DFT results

According to r2SCAN+rVV10 on rescaled r2SCAN geometries, interstitial Cl in ZrB2 in P6/mmm (under 1 bar each of HCl and H2, if no compound forms) (remark: not checked against measurements) has a log₁₀ ceq (dissolved Cl atoms per host atom, T = 100 °C) of -166.1, a log₁₀ ceq (dissolved Cl atoms per host atom, T = 400 °C) of -94.5 and a log₁₀ ceq (dissolved Cl atoms per host atom, T = 800 °C) of -61.3.